O on Sb's site in GaAl3Sb4 (space group P-43m) was studied in r²SCAN+rVV10 with HSE06 band edges (remark: further charges may be stable), where its zero phonon line (electron capture at charge 0) equals 0.58 eV, its relaxation energy (electron capture at charge 0) equals 0.55 eV, its mean phonon energy (electron capture at charge 0) equals 15 meV, its lower bound on the Huang Rhys factor (electron capture at charge 0) equals 36.5 and its classical barrier to nonradiative capture (electron capture at charge 0) equals 0.00 eV.
Within r²SCAN with HSE06 band edges, Mg on Sc's site in ScTiSbO6 (space group P-31c) is found to have a zero phonon line (electron capture at charge 0) of 3.53 eV, a relaxation energy (electron capture at charge 0) of 1.26 eV, a mean phonon energy (electron capture at charge 0) of 57 meV, a lower bound on the Huang Rhys factor (electron capture at charge 0) of 21.9, a classical barrier to nonradiative capture (electron capture at charge 0) of 1.03 eV and an emission peak if radiative (electron capture at charge 0) of 2.27 eV.
An In vacancy defect (VIn) in AlIn2As3 (space group I-4m2) was studied in r²SCAN+rVV10 with HSE06 band edges (remark: further charges may be stable), where its zero phonon line (hole capture at charge -1) equals 0.61 eV, its relaxation energy (hole capture at charge -1) equals 0.25 eV, its mean phonon energy (hole capture at charge -1) equals 13 meV, its lower bound on the Huang Rhys factor (hole capture at charge -1) equals 20.1, its classical barrier to nonradiative capture (hole capture at charge -1) equals 0.12 eV and its emission peak if radiative (hole capture at charge -1) equals 0.35 eV.
Within r²SCAN with HSE06 band edges, a substitutional S impurity at the O site (SO) in aragonite (CaCO3) (Wyckoff position 4c at (0.1, 0.25, 0.58)) (remark: further charges may be stable) is found to have a zero phonon line (electron capture at charge +1) of 5.11 eV, a relaxation energy (electron capture at charge +1) of 1.15 eV, a mean phonon energy (electron capture at charge +1) of 73 meV, a lower bound on the Huang Rhys factor (electron capture at charge +1) of 15.7, a classical barrier to nonradiative capture (electron capture at charge +1) of 3.41 eV and an emission peak if radiative (electron capture at charge +1) of 3.96 eV.
A substitutional F impurity at the O site (FO) in Sc2Ni2O7 (space group Fd-3m) (on the 48f position with (x, y, z) = (0.34, 0.12, 0.12)) was studied in r²SCAN with HSE06 band edges (remark: further charges may be stable), where its zero phonon line (hole capture at charge 0) equals 1.63 eV, its relaxation energy (hole capture at charge 0) equals 0.13 eV, its emission peak if radiative (hole capture at charge 0) equals 1.50 eV and its emission width at 300 K (hole capture at charge 0) equals 0.20 eV.
A substitutional Hf impurity at the Sc site (HfSc) in Sc2Se3O9 (space group P6_3/m) was studied in r²SCAN with HSE06 band edges, where its zero phonon line (hole capture at charge -1) equals 3.87 eV, its relaxation energy (hole capture at charge -1) equals 0.89 eV, its mean phonon energy (hole capture at charge -1) equals 79 meV, its classical barrier to nonradiative capture (hole capture at charge -1) equals 2.48 eV, its emission peak if radiative (hole capture at charge -1) equals 2.98 eV and its emission width at 300 K (hole capture at charge -1) equals 0.66 eV.
A substitutional N impurity at the Se site (NSe) in K4GeSe4 (space group P-43n) (Wyckoff 8e, x = 0.4, y = 0.4, z = 0.4) was studied in r²SCAN+rVV10 with HSE06 band edges, where its zero phonon line (hole capture at charge -1) equals 1.89 eV, its relaxation energy (hole capture at charge -1) equals 0.77 eV, its mean phonon energy (hole capture at charge -1) equals 32 meV, its lower bound on the Huang Rhys factor (hole capture at charge -1) equals 23.6, its classical barrier to nonradiative capture (hole capture at charge -1) equals 0.41 eV and its emission peak if radiative (hole capture at charge -1) equals 1.13 eV.
F on O's site in WOF4 (space group I4) was studied in r²SCAN+rVV10 with HSE06 band edges (remark: further charges may be stable; Its formation energy is below zero at every Fermi level, so either the crystal takes up this defect in bulk, or a competing phase that would limit it isn't listed), where its zero phonon line (hole capture at charge 0) equals 3.46 eV, its relaxation energy (hole capture at charge 0) equals 0.75 eV, its mean phonon energy (hole capture at charge 0) equals 88 meV, its lower bound on the Huang Rhys factor (hole capture at charge 0) equals 8.6, its classical barrier to nonradiative capture (hole capture at charge 0) equals 2.44 eV and its emission peak if radiative (hole capture at charge 0) equals 2.71 eV.